r2SCAN+rVV10//rev-vdW-DF2 predicts that CH2CCHC(a) → CH2C(a) + CHC(a) on carbon-precovered iridium (111) at 3.9 C nm⁻² (1.03 nm² cell) (remark: the same calculation in rev-vdW-DF2 missed its lab check on clean surfaces' barriers; the layer rearranges into a higher form than its reference, and a lower one may exist; the search may have missed a lower arrangement of the layer) has an activation barrier from the adsorbed reactant of 1.68 eV, a reverse activation barrier from the separately adsorbed products of 1.14 eV and an energy of the transition state less that on the clean surface, both relative to the gas of 1.07 eV.

RPBE//rev-vdW-DF2 predicts that the reaction chd* → cyclo[CH2CHCHCHCHCH]* + H* on Mo(110) precovered with 5.3 Br per nm² (1.12 nm² cell, chd: 1,3-cyclohexadiene) (remark: the layer rearranges into a higher form than its reference, and a lower one may exist; the reactant is unbound in this method, so this means little) has an activation barrier from the adsorbed reactant of 0.29 eV.

r2SCAN+rVV10//rev-vdW-DF2 predicts that the reaction cyclo[CH(SiH)CHCHCHCH]* → cyclo[CH(Si)CHCHCHCH]* + H* on Si/Ti-terminated C54-TiSi2(131) (axes a < b < c) (remark: the same calculation in rev-vdW-DF2 missed its lab check) has an activation barrier from the adsorbed reactant of 0.36 eV.

RPBE//rev-vdW-DF2 predicts that the reaction CoCp(CO)2* → CoCp(CO)* + CO* on Si-terminated CoSi2(111) precovered with 2.7 N(CH3)2 per nm² (1.49 nm² cell) (remark: the reactant is unbound in this method, so this means little) has an activation barrier from the adsorbed reactant of 0.37 eV.

optB88-vdW//rev-vdW-DF2 gives the reaction Ru(Me-amd)2(CO)2* → Ru(Me-amd)(CO)2* + Me-amd* on Ru(10-15) precovered with 5.9 O per nm² (1.69 nm² cell, Me-amd: N,N'-dimethylacetamidinate) (remark: the same calculation in rev-vdW-DF2 missed its lab check on clean surfaces' barriers; the layer rearranges into a higher form than its reference, and a lower one may exist; the search may have missed a lower arrangement of the layer) an activation barrier from the adsorbed reactant of 0.03 eV and an energy of the transition state relative to the gas-phase reactant of -3.90 eV.

optB88-vdW//rev-vdW-DF2 gives dissociation of Al(N(CH3)2)2* into Al(N(CH3)2)* and N(CH3)2* on Al-terminated Ni2Al3(10-11) (remark: the same calculation in rev-vdW-DF2 missed its lab check) an activation barrier from the adsorbed reactant of 0.68 eV.

optB88-vdW//rev-vdW-DF2 gives the reaction CH2CHCH2* → CH2CHCH* + H* on Al/Ir-terminated IrAl(110) precovered with 3.9 Al per nm² (1.02 nm² cell) (remark: the same calculation in rev-vdW-DF2 missed its lab check on clean surfaces' barriers; the barrier may be too high, as the path starts above the reactants' lowest state) an activation barrier from the adsorbed reactant of 1.12 eV, a reverse activation barrier from the separately adsorbed products of 1.40 eV and an energy of the transition state less that on the clean surface, both relative to the gas of -0.32 eV.

r2SCAN+rVV10//rev-vdW-DF2 predicts that the reaction Zr(C2H5)Cp2Cl* → Zr(C2H4)Cp2Cl* + H* on Al-terminated D023-ZrAl3(110) (remark: the same calculation in rev-vdW-DF2 missed its lab check) has an activation barrier from the adsorbed reactant of 1.04 eV.

rev-vdW-DF2 gives SiCl2I(ads) → SiCl2(ads) + I(ads) on NiSi(010) (Ni/Si termination, b < a < c) (remark: this method missed its lab check) an activation barrier from the adsorbed reactant of 0.08 eV.

RPBE//rev-vdW-DF2 predicts that surface decomposition of CHOH* to COH* + H* on the Al termination of NiAl(100) has an activation barrier from the adsorbed reactant of 1.28 eV.

r2SCAN+rVV10//rev-vdW-DF2 predicts that the splitting of SiI3OCH3* into CH3O* and SiI3* on the silicon-terminated (021) face of ZrSi2 (c the shortest axis, b the longest) (remark: the same calculation in rev-vdW-DF2 missed its lab check; the path may rise further; only an estimate, as no saddle converged; further bonds break past the saddle) has an activation barrier from the adsorbed reactant of 0.22 eV and an energy of the transition state relative to the gas-phase reactant of -0.59 eV.

rev-vdW-DF2 predicts that cyclo[CCHCH(O)CHCH]* → cyclo[CCCHCH(O)CH]* + H* on Rh(100) (remark: this method missed its lab check) has an activation barrier from the adsorbed reactant of 0.59 eV.

optB88-vdW//rev-vdW-DF2 predicts that the reaction Cu(hfac)* → Cu* + hfac* on Al/Cu-terminated η2-CuAl(001) (axes b < c < a) (hfac: hexafluoroacetylacetonate) (remark: the same calculation in rev-vdW-DF2 missed its lab check) has an activation barrier from the adsorbed reactant of 0.77 eV.

RPBE//rev-vdW-DF2 predicts that hydrogen atom transfer from adsorbed 1,3-cyclohexadiene to the Pt(111) surface to leave the adsorbed CH2CHCHCHCHCH ring (chd: 1,3-cyclohexadiene) has an activation barrier from the adsorbed reactant of 0.81 eV and an energy of the transition state relative to the gas-phase reactant of 0.07 eV.

RPBE//rev-vdW-DF2 gives the reaction Rh(CH2CHCH2)(CO)2* → Rh(CH2CHCH)(CO)2* + H* on Al/Rh-terminated RhAl(110) precovered with 2.0 CH3CH(CH2)CH3 per nm² (1.01 nm² cell) (remark: the layer rearranges into a higher form than its reference, and a lower one may exist; the barrier may be too high, as the path starts above the reactants' lowest state) an activation barrier from the adsorbed reactant of 0.97 eV.

RPBE//rev-vdW-DF2 gives the elementary step Ta(CH3O)2(NH2)(ad) → Ta(CH3O)(NH2)(ad) + CH3O(ad) on ε-TaN(10-11) terminated by N atoms an activation barrier from the adsorbed reactant of 0.38 eV.

optB88-vdW//rev-vdW-DF2 predicts that SiH3Cl(ads) → SiH3(ads) + Cl(ads) on Si-terminated NiSi2(111) at an Cl precoverage of 9.5 nm⁻² (1.15 nm² cell) (remark: the same calculation in rev-vdW-DF2 missed its lab check on clean surfaces' barriers; the surface itself rearranges; the layer rearranges into a higher form than its reference, and a lower one may exist) has an activation barrier from the adsorbed reactant of 2.99 eV, a reverse activation barrier from the separately adsorbed products of 1.79 eV and an energy of the transition state relative to the gas-phase reactant of 2.65 eV.

r2SCAN+rVV10//rev-vdW-DF2 predicts that the reaction Ru(tmm)(CO)3* → Ru(CH2C(CH)CH2)(CO)3* + H* on Al/Ru-terminated RuAl(110) (tmm: trimethylenemethane) (remark: the same calculation in rev-vdW-DF2 missed its lab check; a pose with a barely broken bond is lower; the slab's lower magnetic state isn't used) has an activation barrier from the adsorbed reactant of 0.23 eV.

rev-vdW-DF2 gives the reaction cyclo[C(CH3)(SiH3)CHCHCHCH]* → cyclo[C(CH3)(SiH2)CHCHCHCH]* + H* on Si-terminated HfSi(210) (axes b < c < a) (remark: this method missed its lab check) an activation barrier from the adsorbed reactant of 0.14 eV and an energy of the transition state relative to the gas-phase reactant of -1.84 eV.

optB88-vdW//rev-vdW-DF2 gives the dissociation of adsorbed SiH2Cl2 into adsorbed SiHCl2 and H on Br-covered, Si-terminated tetragonal WSi2(112) (6.4 Br nm⁻²) (1.24 nm² cell) (remark: the same calculation in rev-vdW-DF2 missed its lab check on clean surfaces' barriers; the surface itself rearranges; an adsorbed state may be short-lived; the layer has a lower arrangement that the search missed; the barrier may be too high, as the path starts above the reactants' lowest state; the layer rearranges into a higher form than its reference, and a lower one may exist) an activation barrier from the adsorbed reactant of 1.67 eV.

optB88-vdW//rev-vdW-DF2 predicts that the reaction CoCp(CO)2* → Co(cyclo[CCHCHCHCH])(CO)2* + H* on Co/Si-terminated CoSi(100) precovered with 15.4 H per nm² (1.56 nm² cell) (remark: the same calculation in rev-vdW-DF2 missed its lab check on clean surfaces' barriers; the barrier may be too high, as the path starts above the reactants' lowest state) has an activation barrier from the adsorbed reactant of 0.76 eV, an energy of the transition state relative to the gas-phase reactant of -0.73 eV and an energy of the transition state less that on the clean surface, both relative to the gas of 1.30 eV.